Calculated properties

| compound | case | method | remark | result |
|---|---|---|---|---|
| a free-standing (110) film of 2 cation layers cut from tetragonal (P42/nmc) Hf0.5Zr0.5O2 | indexed on a 3.6 × 3.6 × 5.2 Å cell, Hf and Zr in alternate planes, with 2 H2O taken up on each face per 26 Å² cell | one-shot HSE06 on r²SCAN+rVV10 orbitals and geometries | not checked against measurements; the bare film was held to its symmetry; sensitive to the arrangement of H | ionisation potential shift relative to the clean slab (measured from the bulk valence band maximum, averaged over the two faces) -2.84 eV |
| rearranged form of bare β-Si3N4(0001), after replacing 2 N by 3 O at 2.0 places per nm² | surface unit cell of 1.50 nm² | r²SCAN+rVV10 | a rebuilt layer, which a real surface needn't reach | back-bond scission count per cell 5 |
| gaseous Ge(iPr)Cl3 | name: trichloro(isopropyl)germane | binary-encounter-Bethe (BEB) theory on Hartree-Fock orbitals with an ωB97M-V threshold | not checked against measurements | peak total electron-impact ionisation cross-section 19.3 Å²; electron impact energy at maximum σ_ion 72 eV |
| amorphous Si2N2O functionalized with NH2 at 1.7/nm², OH at 3.4/nm² and NH at 3.4/nm² | reaction N-H* + SiCl4 → N-SiCl3* + HCl, 1.18 nm² surface unit cell | HSE06-D3(BJ)//r²SCAN+rVV10 | not checked against measurements; its edge-sharing tetrahedra may be unusually reactive; one patch of a glass that a learned potential made; the adsorbed by-product has given its proton to another atom; the slab has a lower form | reaction energy before product desorption, relative to the separated reactants -1.07 eV; desorption energy of the gaseous by-product 0.84 eV |